First-principles data

[r2SCAN+U+rVV10 shifted to the HSE06 gap] monoclinic CsYFeCl6 (cesium yttrium iron chloride) (No. 5): refractive index extrapolated to infinite wavelength = 1.66, high-frequency dielectric constant = 2.77, n at 589 nm = 1.69, birefringence in the long-wavelength limit = 0.012, birefringence at 589 nm = 0.014, Abbe coefficient = 38
[r²SCAN] tetragonal Sr2Rh3ZnSb4 (strontium rhodium zinc antimonide) (No. 115): N(EF) with SOC = 0.44 per eV per atom
[r²SCAN] tetragonal Sr2Pt7AlP3 (strontium platinum aluminum phosphide) (No. 119): Pt 5d orbital occupancy per atom = 9.0, normalized first moment of the occupied Pt 5d projected density of states about EF = -3.79 eV, Al 3p orbital occupancy per atom = 2.1, normalized first moment of the occupied Al 3p projected density of states about EF = -5.02 eV, P 3p orbital occupancy per atom = 3.8, normalized first moment of the occupied P 3p projected density of states about EF = -4.63 eV
[r²SCAN] Mg4Pt2In5 (P2/m): absorption cross section per unit volume of a small sphere in water from 400 to 700 nm = 11 μm²/μm³, absorption cross section per unit volume of a small sphere in water from 700 to 1350 nm = 2.0 μm²/μm³